Computed values

crystal; symmetry; theory; remark; bulk over shear modulus; longitudinal sound speed [km/s]; transverse sound speed [km/s]; mean sound speed [km/s]; Debye temperature [K]; minimum lattice thermal conductivity [W/(m K)]; experiment
Au2 Ca1 Zn2; I4/mmm; DFT (r2SCAN); metallic, and in good metals electrons carry most of the heat; 4.95; 3.24; 1.29; 1.47; 161; 0.44; -
In3 Sc12 Ti1; P4/mmm; DFT (r2SCAN); metallic, and in good metals electrons carry most of the heat; 1.62; 5.31; 3.09; 3.43; 358; 0.79; -
F14 K5 V3; Cccm; r2SCAN+U; -; 1.78; 4.49; 2.54; 2.83; 339; 0.86; -
delta-GaSe; P63mc; r2SCAN+rVV10; -; 1.62; 3.41; 1.98; 2.20; 225; 0.49; GaSe (hexagonal, P63/mmc): Debye temperature = 190 K (0 K)
C2 Mo1 Ti1; R3m; DFT (r2SCAN); metallic, and in good metals electrons carry most of the heat; 1.41; 9.42; 5.68; 6.28; 861; 2.4; -
Ag2GeTe2Se; Cmc21; r2SCAN+rVV10; -; 3.76; 3.30; 1.46; 1.65; 160; 0.37; -
Cu3 Ge1 S1 Se3; Cm; DFT (r2SCAN); metallic, and in good metals electrons carry most of the heat; 2.71; 4.54; 2.26; 2.53; 277; 0.68; -
Cu2 Ge1 Pt2; R-3m; DFT (r2SCAN); metallic, and in good metals electrons carry most of the heat; 3.49; 4.33; 1.97; 2.22; 276; 0.80; -
Ru1 Sn1 Y2; P4/mmm; DFT (r2SCAN); metallic, and in good metals electrons carry most of the heat; 2.53; 4.16; 2.12; 2.37; 247; 0.57; -
MnIn2Zr2Se6; C2/m; r2SCAN+rVV10; -; 1.53; 3.54; 2.09; 2.32; 232; 0.49; -
HfCuZn11; C2/m; DFT (r2SCAN); metallic, and in good metals electrons carry most of the heat; 1.72; 4.82; 2.76; 3.07; 377; 0.98; -
Mg3 Ni2; R-3; DFT (r2SCAN); metallic, and in good metals electrons carry most of the heat; 2.34; 5.20; 2.71; 3.04; 358; 0.93; -
Ti2MnPt9; P4/mmm; DFT (r2SCAN); metallic, and in good metals electrons carry most of the heat; 2.33; 4.68; 2.45; 2.74; 330; 0.87; -
Fe6 Ni1 V5; Immm; DFT (r2SCAN); metallic, and in good metals electrons carry most of the heat; 1.59; 5.89; 3.44; 3.82; 491; 1.3; -
In1 Mg1 S4 Sc1; Imma; DFT (r2SCAN); -; 2.53; 5.86; 2.98; 3.34; 356; 0.84; -
La6 P1 S3 Se2; C2/m; r2SCAN+rVV10; metallic, and in good metals electrons carry most of the heat; 1.90; 4.88; 2.72; 3.03; 302; 0.65; -